Simulation summary

formula	symmetry	case	theory	result
cinnabar (HgS)	P3221	interstitial O	the study of a defect in DD-RSH-CAM (with r²SCAN+rVV10's lattice and size correction)	defect's donor level by DD-RSH-CAM, below the conduction-band bottom 1.65 eV; defect's deepest level by DD-RSH-CAM, from the nearer band edge 0.66 eV
tetragonal Ho2NiSb4	No. 115	-	r²SCAN+rVV10	bulk modulus 80 GPa